formula; space group; system; functional; result
tetragonal GaTl2Ho5; I4/mcm; (001) face; r2SCAN meta-GGA; work function Φ 3.4 eV
BiAsSe3; R3m; -; r2SCAN+D4; magnetic moment per atom 0.0 μB per atom
hexagonal Zr5Sb3P; P6_3/mcm; (10-10) face; r2SCAN meta-GGA; work function Φ 4.2 eV
Ba3WO6; Fm-3m; -; HSE06 hybrid DFT; "calculated smallest valence-to-conduction band separation at the same k-point 4.15 eV; calculated E_g^SOC 4.10 eV"
monoclinic Bi4Te5S; Cm; -; r2SCAN+D4; heat of formation -0.3 eV per atom
orthorhombic GaCdSbSe; Pca2_1; (010) face; r2SCAN+rVV10; IP 5.0 eV
Na3ZrNbSi3O12; Cc; (100) surface; r2SCAN+rVV10; surface energy σ 1.1 J/m^2
Co3AlSi5; C2/c; -; r2SCAN meta-GGA; magnetic moment per atom 0.0 μB per atom
triclinic Ni7MgLi6O16; P-1; -; r2SCAN meta-GGA; heat of formation -1.5 eV per atom
Mg2Ir5BeB2; P4/mbm; -; r2SCAN meta-GGA; "elongation of the equilibrium crystal shape 1.06; Wulff shape flatness 1; area fraction of the dominant facet family in the Wulff shape 28 %; weighted surface energy of the Wulff shape 2.262 J/m^2; formation energy ΔE_f for a 5 nm crystallite -0.339 eV per atom; sphericity of the equilibrium crystal shape 0.95"
orthorhombic Mo7RuS16; Amm2; -; r2SCAN+rVV10; volume per atom 18 Å3/atom
YMoO3; Pnma; start: r²SCAN; G₀W₀@r2SCAN; "G₀W₀(r²SCAN) bandgap 2.37 eV; minimum direct quasiparticle gap within a single spin channel (G_0W_0, r²SCAN starting point) 2.37 eV; CBM exchange splitting ΔE_ex (G₀W₀/r²SCAN) 0.00 eV; exchange splitting of the valence band maximum from G₀W₀ on top of r²SCAN 0.00 eV"